First-principles data

When NiZnSn2O6 (R3) is calculated with DFT (LDA) (remark: doubtful: it includes the strain energy of another functional's geometry), the formation energy is -1.53 eV atom⁻¹.
We ran DFT (LDA) on VGa (Cmcm) (+0.75% biaxial strain in the (001) plane) and found that its cell volume per atom is 13.5 Å3/atom.
We ran DFT-HSE06 on TiIr4Al5 (P4/mmm) and found that its DOS within ~0.2 eV of E_F is 0.200 states/eV per atom.
When BeZnS2 (Pmn21) is calculated with PET-OMAD-S (machine-learned potential), the lowest zone-centre optic mode frequency (negative when imaginary) is 85.28 cm^-1, the lattice thermal conductivity at 300 K, averaged over x, y and z is 20.52 W/m·K and the Tr(κ_L)/3 at 300 K with zero isotopic mass variance is 21.69 W/m·K.
When YAu3B2 (P6/mmm) is calculated with DFT-PBEsol, the cell volume per atom is 15.1 Å3/atom.
We ran DFT-HSE06 on Cu2GaBSe4 (I-4) and found that its hole effective mass (harmonic mean over directions) is 0.455 m0 and its mixing energy relative to CuGaSe2 and CuBSe2 in the I-42d structure is 9.802 meV per atom.
We ran PBE0 on AgCd2InS4 (I-42m) and found that its lowest zone-centre optic mode frequency (negative when imaginary) is 47.39 cm^-1.
When wurtzite BeO (P63mc) (+1.8% shear strain between [11-20] and [0001]) is calculated with PET-OMAD-S (machine-learned potential), the strain-induced change in total energy is 0.873 meV per atom and the shearing stress is 2.251 GPa.
We ran DFT-PBEsol on Fe3Cu3Sb2As (P-6) (remark: not the ground state) and found that its cell volume per atom is 15.4 Å3/atom.
When CuPd2Sn (Fm-3m) is calculated with DFT-PBEsol, the DOS within ~0.2 eV of E_F is 0.385 states/eV per atom and the average electron speed at the Fermi level is 9.127 10⁵ m/s.
We ran PET-OMAD-S+D3(BJ) (machine-learned potential) on In2AlP2As (I-4m2) (+0.8% biaxial strain in the (001) plane) and found that its lowest zone-centre optic mode frequency (negative when imaginary) is 48.96 cm^-1, its lattice thermal conductivity at 300 K, averaged over x, y and z is 16.51 W/m·K, its κ_L (⊥ c, 300 K) is 19.23 W/m·K and its Tr(κ_L)/3 at 300 K with zero isotopic mass variance is 16.53 W/m·K.
When Pb2HgS2Se (P-3m1) is calculated with PET-OMAD-S (machine-learned potential) (remark: doubtful: the cell is unstable against strain in DFT), the C11 is 53.74 GPa, the C12 is 74.66 GPa, the C13 is 46.22 GPa, the C33 is 85.46 GPa and the C44 is -13.11 GPa.
When BeZn3Te4 (R3m) (+2.25% shear strain between [1-100] and [0001]) is calculated with DFT-r2SCAN, the lowest zone-centre optic mode frequency (negative when imaginary) is 36.80 cm^-1, the orientationally averaged electronic relative permittivity ε_r,∞ is 7.577 and the mean long-wavelength refractive index is 2.753.
Measurements on unstrained Ni0.75Mn0.25 (Pm-3m) find a saturation moment per atom of 1.02 μB (atomically ordered). We ran DFT-PBEsol on L12 MnNi3 (Pm-3m) (+1% uniaxial strain along [001]) and found that its magnetic moment is 1.14 μB/atom.
When ZnCdN4F4 (C2/m) is calculated with DFT (LDA) (remark: doubtful: it includes the strain energy of another functional's geometry), the mixing energy relative to ZnN2F2 and CdN2F2 in the C2/m structure is 7.690 meV per atom.
We ran DFT-r2SCAN on Li3Tl2Br5 (C2/m) and found that its cell volume per atom is 27.8 Å3/atom.